Compound, System, Theory, Remark, ΔE_B(S 2p) relative to S_As (q = +1) [eV]
GaAs, "sulfur dopant on an arsenic site adjacent to a gallium-on-arsenic antisite defect, charge -1, atom: S with 4 Ga at 2.42 to 2.59 Å, part of the defect", PBEsol ΔSCF on r2SCAN geometries, "such values missed their lab check, which had only other elements; one k-point can split like atoms by about 0.3 eV; less sure, as charge may have moved towards the hole", -0.54